Simulation summary

When RuTaO4 (space group I41md) (element: Ru) is calculated with PBEsol+U+V (U and V by linear response), the PBEsol+U+V max. site moment is 0.61 μB. We ran PBEsol+U+V (U and V by linear response) on BaNd2CoO5 (space group Immm) (element: Co) (remark: 4f moments left out) and found that its PBEsol+U+V max. site moment is 2.48 μB. When MgMo2O4 (space group Fd-3m) (element: Mo) is calculated with PBEsol+U+V (U and V by linear response), the PBEsol+U+V max. site moment is 1.73 μB. When LaVO3 (space group Pnma) (element: V) is calculated with PBEsol+U+V (U and V by linear response), the PBEsol+U+V max. site moment is 1.52 μB. When CaNiVO₉P₂ (space group Pnma, #62) (element: V) is calculated with PBEsol+U+V (U and V by linear response), the PBEsol+U+V max. site moment is 1.72 μB. We ran PBEsol+U+V (U and V by linear response) on KGe2V3O9 (space group P63/mmc) (element: V) and found that its PBEsol+U+V max. site moment is 1.51 μB. When pseudobrookite TiFe₂O₅ (element: Fe) is calculated with PBEsol+U+V (U and V by linear response), the PBEsol+U+V max. site moment is 3.84 μB.